iridium (Ir) (Fm$\bar{3}$m, no. 225), Cl trapped at a vacancy, vacancy creation plus Cl insertion from a Cl$_{2}$ gas reservoir, Cl–Ir coordination number 9 by r2SCAN+rVV10 on rescaled r2SCAN geometries (remark: not checked against measurements) → heat of solution without zero-point correction 4.28 eV, energy of dissolution (r2SCAN ZPVE included) 4.31 eV
H-covered Si(001)-2×1, reaction H* + H* → H2(g) (recombinative desorption) with one atom from each of two neighbouring top atoms that aren't dimerised (GeH-H and GeH-H), 2.36 nm² slab cell by rev-vdW-DF2//r2SCAN+rVV10 (remark: r2SCAN+rVV10 missed its lab check on barriers; a lower path may exist) → forward reaction barrier, E$_{a}$,fwd 2.00 eV, reverse activation energy from the adsorbed products 2.17 eV
(0001) surface of β-Si$_{3}$N$_{4}$ with NH$_{2}$ and NH coverages of 6.0 and 6.0 nm⁻², surface N atom (bonded to 2 H and Si, and to Mg of the adsorbate; level with the adsorbate-free surface's top heavy atom; one of 2 alike) beside the adsorbed product of the step N-H* + MgCp2 → N-Mg(C5H5)* + CpH, adsorption density 0.67 nm⁻² by r2SCAN+rVV10 (remark: the product may have lower forms) → length of the N–H bond 1.02 Å, length of the N–Si bond 1.77 Å, bond length between surface N and adsorbate Mg 2.22 Å
Ru(EtCp)2 adsorbed on bare monoclinic WO3(001), molecular adsorption, coverage 0.92 nm⁻² by RPBE-D3//r2SCAN+rVV10 (remark: not checked against measurements; the gap nearly closes, so it's sensitive to the cell and method) → ΔE$_{ads}$ (negative means binding) -1.38 eV
cadmium telluride (CdTe) (F$\bar{4}$3m, no. 216), slip by 1/6[11-2] on (111), glide set, ε$_{⊥}$ = +3% (tension positive), work against the corresponding fixed normal stress included by LDA on r2SCAN geometries (remark: not checked against measurements) → γ$_{us}$ (normal relaxation only) 529 mJ/m², generalized stacking fault energy (GSFE) at the end of the slip path, relaxed only normal to the fault plane 14.1 mJ/m²
a bilayer of α-In2Se3-type In2S3 (fourfold side down) in AbBcA AbBcA stacking, sites lettered from the bottom, anions in capitals by optB86b-vdW (remark: not checked against measurements; rough, as the gap is nearly or fully closed; a layer's own planes slip at some shifts, so it may keep its form only by symmetry) → electrostatic potential of the top vacuum region relative to the bottom one -2568.5 mV
reaction of adsorbed TaCl$_{2}$ with adsorbed H to form adsorbed TaCl and adsorbed HCl on the Al-terminated (110) facet of Al$_{3}$Ta by harmonic transition-state theory on r2SCAN+rVV10//rev-vdW-DF2 (remark: the same calculation in rev-vdW-DF2 missed its lab check on barriers; only an estimate, as no saddle converged) → log10(k$_{f}$/s⁻¹) at 200 °C, per site at unit coverages -8.0, log10(k$_{f}$/s⁻¹) at 300 °C, per site at unit coverages -4.1, log10(k$_{f}$/s⁻¹) at 400 °C, per site at unit coverages -1.3, log₁₀(k_−1/s⁻¹), reverse step, per site with θ = 1 for each reacting adsorbate, T = 300 °C 9.9
amorphous indium gallium zinc oxide with an atomic ratio of In:Ga:Zn = 1:1:2, O atom (bonded to 1 In, 1 Ga and 1 Zn at 1.80 to 2.14 Å), sample 4, generated by quenching, no defect introduced by r2SCAN (remark: such values missed their lab check; a learned potential made the glass) → C_Q (e²qQ/h) of ¹⁷O 5.68 MHz, EFG tensor asymmetry 0.34
4H-SiC (space group P6₃mc) in which Sn replaces 6.25% of the C atoms (3.0×10²¹ cm⁻³), periodic array of neutral dopants, site beside 4 Si (hexagonal), at the undoped r2SCAN lattice, a competing form, moved to the site beside 4 Si (quasi-cubic), site symmetry 3m by r2SCAN (remark: not checked against measurements) → energy relative to the preferred configuration with 3m site symmetry 0.16 eV, mean Sn nearest-neighbour bond length 2.333 Å, minimum nearest-neighbor bond length d$_{min}$ of Sn 2.289 Å, maximum nearest-neighbour distance of Sn 2.347 Å, shift of Sn away from its nominal lattice site 0.01 Å
bare Ru(0001), reaction C6H9* + H2 → hexyne + H* at a full inhibitor layer of 3-hexyne (bound by hexyne → C6H9* + ½ H2; 3.2 per nm²), 1.57 nm² cell, gas at 10 Pa by transition-state theory on rev-vdW-DF2//r2SCAN+rVV10 (remark: r2SCAN+rVV10 missed its lab check on layers' densities and losses) → Arrhenius activation energy of the gaseous product's desorption step, 250 °C 2.37 eV, log10 k in s⁻¹ for the product desorption step at 250 °C -3.1
clean Cu(111) vs. amorphous SiO$_{2}$ with 4.1 OH/nm², initial uptake of tetrakis(dimethylamido)hafnium after the inhibitor butyl(dimethylamino)dimethylsilane (100 Pa; a layer with a one-molecule gap in each cell wherever it stays), gas-phase precursor at a pressure of 10 Pa by transition-state theory on r2SCAN+rVV10 (no better than guessing on published processes) (remark: this method missed its lab check on sticking probabilities; first steps on ideal surfaces, not a film's selectivity; one patch of a glass that a learned potential made; the slab has a lower form; this approach missed its lab check on selectivity; uptake on Cu(111) is rough; uptake on SiO2 is rough) → log10 of the ratio of the uptake rate on Cu(111) to that on SiO$_{2}$ at 150 °C -4.4, log10 of the ratio of the uptake rate on Cu(111) to that on SiO$_{2}$ at 250 °C -4.8
bare NiSi(010) surface, indexed in Pnma with b as the shortest axis, etch step CH3F(g) → CH3 (on 2 Ni) + F (on 1 Si) (CH3F breaking its C-F bond), lateral cell area of 1.13 nm² by rev-vdW-DF2//r2SCAN+rVV10 (remark: not checked against measurements; the surface is metastable, as it has a lower form) → E$_{a}$ from the adsorbed state 0.49 eV, ΔE$_{TS}$ (relative to the separated reactants) 0.27 eV, activation energy of the reverse reaction 2.22 eV, overall activation barrier (maximum energy increase from any state to a subsequent one) 0.49 eV